Calculations on MoVTiO<sub>6</sub> (space group P4<sub>2</sub>nm) with r²SCAN+U yield a hole effective mass m<sub>h</sub>* in the (001) plane of 1.6 mₑ and a c-axis hole effective mass of 14 mₑ.
Calculations on SnOHBr (space group C2/m) with r²SCAN+rVV10 yield a hole effective mass along a of 0.37 mₑ, an effective mass of holes along c* of 2.1 mₑ and an effective hole mass parallel to b of 4.0 mₑ.
Calculations on eakerite (Ca<sub>2</sub>Al<sub>2</sub>SnSi<sub>6</sub>O<sub>18</sub>(OH)<sub>2</sub>·2H<sub>2</sub>O) with r²SCAN yield an effective hole mass parallel to b of 2.8 mₑ and a hole effective mass along a of 3.1 mₑ.
With r²SCAN+U, we obtain for MnVF5·2H2O (space group Imma) an effective hole mass parallel to b of 4.7 mₑ, a hole effective mass along a of 9.4 mₑ and a c-axis hole effective mass of 13 mₑ.
Calculations on C<sub>20</sub>H<sub>22</sub>CuN<sub>4</sub>O<sub>8</sub> (space group P-1) with r²SCAN+rVV10 yield a hole mass m<sub>h</sub> at 15 degrees from [011] of 2.0 mₑ, a hole mass m<sub>h</sub> at 20 degrees from [01−1] of 2.5 mₑ and an effective mass of holes at 6° to the bc-plane normal of 20 mₑ.
With r²SCAN+rVV10, we obtain for PdPTe (space group Pbcn) a hole effective mass along a of 0.30 mₑ, an effective hole mass parallel to b of 3.8 mₑ and a c-axis hole effective mass of 4.5 mₑ.
Calculations on cobalt hydroxide (space group C2/m) with r²SCAN+U+rVV10 yield an effective hole mass parallel to b of 0.81 mₑ and a hole effective mass along a of 3.9 mₑ.
With r²SCAN, we obtain for CrScNa<sub>2</sub>S<sub>4</sub> (space group P2/m) a hole effective mass along a of 0.80 mₑ, an effective hole mass parallel to b of 1.1 mₑ and an effective mass of holes along c* of 7.9 mₑ.
Calculations on C<sub>22</sub>H<sub>20</sub>Ag<sub>2</sub>F<sub>6</sub>N<sub>4</sub>O<sub>6</sub>S<sub>2</sub> (space group P-1) with r²SCAN+rVV10 yield an effective hole mass along a direction tilted 7° from the c axis of 14 mₑ.
Calculations on NaCs<sub>2</sub>SbF<sub>6</sub> (space group R-3m) with r²SCAN yield a hole effective mass m<sub>h</sub>* in the (001) plane of 12 mₑ and a c-axis hole effective mass of 15 mₑ.
With r²SCAN+rVV10, we obtain for Ga<sub>2</sub>TlI<sub>3</sub> (space group I4/mmm) a hole effective mass m<sub>h</sub>* in the (001) plane of 0.31 mₑ and a c-axis hole effective mass of 0.30 mₑ.
With r²SCAN+rVV10, we obtain for Na2TiCl6 (space group R-3) a hole effective mass m<sub>h</sub>* in the (001) plane of 3.2 mₑ and a c-axis hole effective mass of 0.77 mₑ.
Calculations on VCdKCl<sub>6</sub> (space group Cc) with r²SCAN+U+rVV10 yield an effective hole mass parallel to b of 8.4 mₑ and an effective mass of holes at 2° to the bc-plane normal of 24 mₑ.
With r²SCAN, we obtain for lead orthovanadate (space group P2<sub>1</sub>/c) an effective hole mass along a direction tilted 3° from the c axis of 2.6 mₑ, an effective hole mass parallel to b of 5.1 mₑ and an effective mass of holes at 3° to the bc-plane normal of 7.5 mₑ.
With r²SCAN+rVV10, we obtain for C6H34B20N2O2 (space group P-1) an effective mass of holes at 9° to the a-axis of 10 mₑ and a hole effective mass at 11° from the normal to the ac plane of 21 mₑ.
Calculations on C<sub>12</sub>H<sub>18</sub> (space group P-1) with r²SCAN+rVV10 yield a hole effective mass m<sub>h</sub>* at 4° from [010] of 0.74 mₑ, an effective mass of holes at 14° to the bc-plane normal of 4.8 mₑ and an effective mass of holes along c* of 21 mₑ.
Calculations on TaVSe3 (space group C2/m) with r²SCAN+rVV10 yield a hole effective mass at 10° from the c* axis of 1.6 mₑ, an effective hole mass parallel to b of 2.0 mₑ and an effective mass of holes at 10° to the a-axis of 10 mₑ.
Calculations on yttrium heptatantalate (space group P-6c2) with r²SCAN yield a hole effective mass m<sub>h</sub>* in the (001) plane of 7.7 mₑ and a c-axis hole effective mass of 11 mₑ.
With r²SCAN+rVV10, we obtain for PaYCa<sub>2</sub>Sb<sub>4</sub> (space group P2/m) an effective hole mass parallel to b of 0.43 mₑ, a m<sub>h</sub>* along [101] of 0.46 mₑ and a m<sub>h</sub>* along [10−1] of 2.1 mₑ.
With r²SCAN+rVV10, we obtain for C<sub>10</sub>H<sub>10</sub>N<sub>8</sub>O<sub>6</sub>S (space group C2/c) an effective hole mass along a direction tilted 4° from the c axis of 21 mₑ.
Calculations on FeRb<sub>4</sub>S<sub>4</sub> (space group P4<sub>2</sub>/nmc) with r²SCAN+rVV10 yield a hole effective mass m<sub>h</sub>* in the (001) plane of 2.2 mₑ and a c-axis hole effective mass of 4.5 mₑ.
Calculations on RbKFeBr4 (space group P-1) with r²SCAN+U+rVV10 yield a hole effective mass m<sub>h</sub>* at 3° from [010] of 19 mₑ.
With r²SCAN+rVV10, we obtain for KNa2BiCl6 (space group R3) a hole effective mass m<sub>h</sub>* in the (001) plane of 10 mₑ and a c-axis hole effective mass of 17 mₑ.
With r²SCAN+U+rVV10, we obtain for MoTl<sub>3</sub>Cl<sub>7</sub> (space group Cm) an effective hole mass parallel to b of 0.97 mₑ, an effective hole mass along a direction tilted 9° from the c axis of 2.0 mₑ and an effective mass of holes at 9° to the bc-plane normal of 7.7 mₑ.